{"compound": "hydroxylated m-HfO2(-111) slab with 2.3 singly coordinated and 2.3 bridge-bonded OH groups per nm² of surface", "system": "surface Hf atom (bonded to 6 O, and to Cl of the adsorbate; 1.6 Å below the adsorbate-free surface's top heavy atom; one of 3 alike) beside reacted Si2Cl6 (split into Cl5Si2 (on Hf and O) and Cl (on Hf)), coverage 0.76 per nm²", "method": "r²SCAN ΔSCF on r²SCAN+rVV10 geometries", "remark": "its lab check passed, but had no case like this; its calibration, in a metal, may not carry over; other products may be lower; less sure for a transition metal in a compound", "core-level Hf 4f7/2 binding energy (from the vacuum level of the adsorbate-free surface, calibrated to one measured line) [eV]": 21.52}
{"compound": "amorphous SiO2 with 4.1 Si-CH3 per nm²", "system": "Hf atom (in a molecule with no bond to the surface; bonded to 4 N) of intact adsorbed Hf(NEtMe)4, coverage 0.69 per nm²", "method": "HSE06 ΔSCF on r²SCAN+rVV10 geometries", "remark": "its lab check passed, but had no case like this; one small patch, and a learned potential made the glass; its calibration, in a metal, may not carry over; less sure for a transition metal in a compound", "core-level Hf 4f7/2 binding energy (from the vacuum level of the adsorbate-free surface, calibrated to one measured line) [eV]": 19.49}